First-principles data

formula  symmetry  functional  result
C16H6CuN8  P-1, no. 2  r2SCAN+rVV10  wavelength of the reflectance dip 500 nm; reflectivity at the dip 5 %
TbNiAl2  Cmcm, no. 63  r²SCAN  ħω_p (intraband, unscreened) 3.91 eV; smallest principal Drude plasma energy ħω_p 3.09 eV; position of the lowest plasmon resonance 14.88 eV; localised surface plasmon Q factor (−ε1/ε2) for 633 nm light 0.03; solar absorptance αs (opaque) 44 %; visible light transmittance of a 10 nm film 24 %